First-principles data

## Zr4IrGa (space group P4/mcc), neutral Zr-on-Ga antisite, 24-atom cell, from the pure elements
r2SCAN+SOC results
remark: doubtful: it includes the strain energy of another functional's geometry
defect formation energy: 2.2 eV

## ordered La$_4$Ge$_{2.5}$Sn$_{0.5}$ (space group I$\bar{4}$), neutral Sn-on-Ge antisite defect ($\mathrm{Sn_{Ge}}$) (site 1 of 2), vs. pure elements, 28 atoms/cell
DFT-r2SCAN results
defect formation energy: 0.2 eV

## Pt1 V3 Zr2 (space group P6$_3$/mmc), neutral vanadium-on-Zr antisite defect, vs. pure elements, 36 atoms/cell
MACE-MPA-0 (machine-learned potential) results
defect formation energy: 0.7 eV

## Ti2NbAl3 (space group Cmmm), neutral Al-on-Nb antisite, 36-atom cell, from the pure elements
DFT-PBEsol results
defect formation energy: 0.1 eV

## Co8 Sc3 Zr1 (space group R3m), neutral Co-site vacancy ($\mathrm{V_{Co}}$) (site 2 of 4), vs. pure elements, 36 atoms/cell
r2SCAN+rVV10 results
defect formation energy: 1.9 eV

## ordered Ta$_5$Ge$_{2.5}$Si$_{0.5}$ (space group F222), neutral Ta-site vacancy ($\mathrm{V_{Ta}}$) (11-fold site), vs. pure elements, 32 atoms/cell
r2SCAN+SOC results
remark: doubtful: it includes the strain energy of another functional's geometry
defect formation energy: 2.4 eV

## Ni3 Rh1 Sb4 Sr2 (space group P$\bar{4}$m2), neutral Ni-site vacancy ($\mathrm{V_{Ni}}$) (5-fold site), vs. pure elements, 30 atoms/cell
PET-OMat-S (machine-learned potential) results
defect formation energy: 0.5 eV

## Au1 Ir2 Ta2 (space group P4/mbm), neutral Ir-on-Ta antisite defect ($\mathrm{Ir_{Ta}}$), vs. pure elements, 30 atoms/cell
r2SCAN+D3(BJ)-ATM results
defect formation energy: 1.2 eV